Computed values

With rev-vdW-DF2 on r²SCAN+rVV10 geometries, we obtain for the reaction Si-O + CH3OH → Si-OCH3 + H-O of one molecule with one Si-O bond in amorphous SiO2 with one OH group to six Si (modelled as Si36O75H6) (at one 1.63 Å bond picked for a low transition state, with the attacked Si bonded to 4 O, and the leaving O to 2 Si at an angle of 136° to the bond) (remark: the same calculation in r2SCAN+rVV10 missed its lab check on reaction energies; the glass is a bond-switching model) a reaction energy ΔE referenced to the isolated molecule and the bare glass, negative if favorable of 0.01 eV.
With rev-vdW-DF2, we obtain for (CH3)2NNH2 on CO-precovered Ir(111) (7.8 CO/nm²) (1.03 nm² cell) (remark: this method missed its lab check on clean surfaces; the layer rearranges into a higher form than its reference, and a lower one may exist) a ΔE_ads (negative for stable adsorption) of -1.21 eV and an E_ads − E_ads(clean surface), positive if weaker of 0.63 eV.